Computed values

the RPA on formation and cohesion (on r²SCAN's orbitals) run on D03 Ta3W finished: formation energy by the RPA = -0.05 eV per atom, cohesive energy by the RPA = 8.21 eV per atom
DFT-r2SCAN run on NiAl3Ge3 [Cmmm] finished: formation energy = -0.15 eV per atom
DFT-r2SCAN run on monoclinic TiIrO4 [P2_1/c] finished: formation energy = -2.11 eV per atom
DFT-HSE06 run on tetragonal GaGe2As [I-42d] finished: calculated least direct gap = 0.63 eV, calculated band gap with spin-orbit coupling = 0.55 eV